[r2SCAN+rVV10] monoclinic Al6Sb4Te3 (Cc): ρ = 4.35 g/cm³, decomposition energy (negative if stable) = 2 meV atom⁻¹, atomization energy per atom = 3.51 eV/atom
[DFT (r2SCAN)] cubic WScC (F-43m): calculated bandgap = 0.00 eV
[DFT (r2SCAN)] Ti4Nb2GaAlH2 (C2): ρ = 5.74 g/cm³, decomposition energy (negative if stable) = 32 meV atom⁻¹, atomization energy per atom = 4.66 eV/atom, density of states at the Fermi energy = 0.68 per eV per atom
[DFT (r2SCAN)] monoclinic Pt8Y8O27 (Cm): net spin moment = 0.00 μB per atom
[Meep, on r2SCAN with the gap of HSE06] rhombohedral Nb2TiSrBa4O12 (R-3m): extinction ratio of the wire grid at 193 nm = 45.5 dB, transmittance of the wire-grid polariser at a wavelength of 193 nm = 28 %
[a learned potential, on a structure that the potential relaxed and DFT didn't] PtGeP2 (Pbcn): volume of the MLFF-optimized structure without DFT optimization = 16.69 Å3/atom, formation energy from a machine-learning potential on its own relaxed structure without DFT relaxation = -0.450 eV/atom, machine-learned force field energy above the hull of competing phases (MLFF-optimised geometry, not optimised by DFT) = 121 meV atom⁻¹
[r2SCAN+rVV10] triclinic ReTaO6 (P1): ρ = 6.92 g/cm³, decomposition energy (negative if stable) = 65 meV atom⁻¹, atomization energy per atom = 6.41 eV/atom
[r2SCAN+rVV10] orthorhombic AgGe2P3 (Imm2): net spin moment = 0.00 μB per atom